First-principles data

r2SCAN run on BaLa3Ru [C2/m, No. 12] finished: energy width ΔE of the hyperbolic window = 0.00 eV, average interband ε₂ between 800 and 2500 nm = 35
r2SCAN run on Sr3Cu3Zn [Cmcm, No. 63] finished: energy width ΔE of the hyperbolic window = 0.00 eV, average interband ε₂ between 800 and 2500 nm = 49
r2SCAN run on La3Cu2Al4 [C2/m, No. 12] finished: energy width ΔE of the hyperbolic window = 0.00 eV, average interband ε₂ between 800 and 2500 nm = 38
r2SCAN run on PaPtBe [P6_3/mmc, No. 194] finished: energy width ΔE of the hyperbolic window = 0.00 eV, average interband ε₂ between 800 and 2500 nm = 31
r2SCAN run on CaMg2In4 [I4/mmm, No. 139] finished: energy width ΔE of the hyperbolic window = 0.00 eV, average interband ε₂ between 800 and 2500 nm = 45
r2SCAN run on PtAu2Sn3 [R-3c, No. 167] finished: energy width ΔE of the hyperbolic window = 0.00 eV, average interband ε₂ between 800 and 2500 nm = 43
r2SCAN run on YPd4Sn3 [Pm] finished: energy width ΔE of the hyperbolic window = 0.00 eV, average interband ε₂ between 800 and 2500 nm = 44
r2SCAN run on LaAu2Ga [P6_3/mmc, No. 194] finished: energy width ΔE of the hyperbolic window = 0.00 eV, average interband ε₂ between 800 and 2500 nm = 31